Calculated properties

Within r2SCAN+rVV10 on rescaled r2SCAN geometries, P trapped at a vacancy of N in tantalum heminitride (Ta2N) (P-31m, No. 162) (energetically most favorable N site, P adjacent to 6 Ta) (remark: not checked against measurements; the lowest interstitial has a host atom off its site, which may take a high barrier to reach; in the undisturbed crystal it would dissolve less, bind to vacancies more strongly and perhaps move faster) is found to have a ZPE-uncorrected E_bind(P_i–vacancy) with attraction taken as positive of 2.36 eV and a zero-point-corrected vacancy binding energy E_bind of interstitial P (ZPE from r2SCAN, positive when binding is favorable) of 2.36 eV.